Calculated properties

r2SCAN ΔSCF predicts that an In atom (with a share of the trapped electrons; neighbours O at 2.11, 2.26, 2.28 and 2.52 Å; nearest metal Ga at 2.64 Å; 2.87 Å from the defect) at interstitial H (charge -1; as a hydroxyl; nearest metals Ga at 2.4 Å, Ga at 2.4 Å, In at 2.6 Å, In at 2.7 Å and In at 2.9 Å) in a-InGaZnO4 obtained at a quenching rate of 3 K ps⁻¹ (remark: not checked against measurements; a learned potential made the glass; metals trap two of the electrons, and in HSE06 such forms are almost never as stable as charge +1; without the cell's charged background, about 0.2 eV higher per unit of positive charge) has a core-level In 3d binding-energy shift (relative to its element's mean in the defect-free film) of -0.33 eV.